At the scalar-relativistic ωB97M-V level, an isolated pair of neutral Ru and Pt atoms (lowest electronic state found, relative to the separate atoms) (remark: not checked against measurements; lacks spin-orbit coupling, which matters here) shows an interaction energy (1.1 Å apart) of 151.2 eV, an interaction energy (1.2 Å apart) of 92.11 eV, an interaction energy (1.3 Å apart) of 56.11 eV, an interaction energy (1.4 Å apart) of 33.91 eV, an interaction energy (1.5 Å apart) of 19.93 eV and an interaction energy (1.6 Å apart) of 11.22 eV.

According to scalar-relativistic ωB97M-V, an isolated pair of neutral O and Nb atoms (lowest electronic state found, relative to the separate atoms) (remark: not checked against measurements) has an interaction energy (0.15 Å apart) of 10769.2 eV, an interaction energy (0.2 Å apart) of 6335.6 eV, an interaction energy (0.25 Å apart) of 4001.8 eV, an interaction energy (0.3 Å apart) of 2622.0 eV, an interaction energy (0.35 Å apart) of 1781.0 eV and an interaction energy (0.4 Å apart) of 1253.1 eV.

According to scalar-relativistic r²SCAN, an isolated system of one neutral rhodium atom and one neutral gold atom (lowest electronic state found, relative to the separate atoms) (remark: not checked against measurements) has an interaction energy (0.9 Å apart) of 436.3 eV, an interaction energy (1 Å apart) of 268.1 eV, an interaction energy (1.1 Å apart) of 168.7 eV, an interaction energy (1.2 Å apart) of 107.8 eV, an interaction energy (1.3 Å apart) of 68.91 eV and an interaction energy (1.4 Å apart) of 43.73 eV.

At the scalar-relativistic LDA level, an isolated system of one neutral sodium atom and one neutral cadmium atom (lowest electronic state found, relative to the separate atoms) (remark: not checked against measurements) shows an interaction energy (0.5 Å apart) of 1027.7 eV, an interaction energy (0.6 Å apart) of 581.6 eV, an interaction energy (0.7 Å apart) of 350.0 eV, an interaction energy (0.8 Å apart) of 221.7 eV, an interaction energy (0.9 Å apart) of 144.5 eV and an interaction energy (1 Å apart) of 93.95 eV.

According to scalar-relativistic r²SCAN, an isolated system of one neutral argon atom and one neutral osmium atom (lowest electronic state found, relative to the separate atoms) (remark: not checked against measurements; lacks spin-orbit coupling, which matters here) has an interaction energy (1 Å apart) of 139.9 eV, an interaction energy (1.1 Å apart) of 88.71 eV, an interaction energy (1.2 Å apart) of 57.31 eV, an interaction energy (1.3 Å apart) of 37.46 eV, an interaction energy (1.4 Å apart) of 24.67 eV and an interaction energy (1.5 Å apart) of 16.37 eV.

At the scalar-relativistic MP2 level, an isolated system of one neutral niobium atom and one neutral tungsten atom (lowest electronic state found, relative to the separate atoms) (remark: not checked against measurements; lacks spin-orbit coupling, which matters here; less sure, as one determinant describes the pair poorly; far from CCSD(T), as second order isn't enough) shows an interaction energy (2 Å apart) of -10.38 eV.

According to scalar-relativistic r²SCAN, an isolated system of one neutral chromium atom and one neutral rhodium atom (lowest electronic state found, relative to the separate atoms) (remark: not checked against measurements) has an interaction energy (0.6 Å apart) of 985.4 eV, an interaction energy (0.7 Å apart) of 537.5 eV, an interaction energy (0.8 Å apart) of 302.6 eV, an interaction energy (0.9 Å apart) of 176.7 eV, an interaction energy (1 Å apart) of 105.1 eV and an interaction energy (1.1 Å apart) of 62.28 eV.

According to scalar-relativistic CCSD(T), an isolated pair of neutral Co and Ag atoms (lowest electronic state found, relative to the separate atoms) (remark: not checked against measurements) has an interaction energy (1.5 Å apart) of 14.37 eV, an interaction energy (1.6 Å apart) of 8.891 eV, an interaction energy (1.8 Å apart) of 2.664 eV, an interaction energy (2 Å apart) of 0.091 eV and an interaction energy (2.2 Å apart) of -0.874 eV.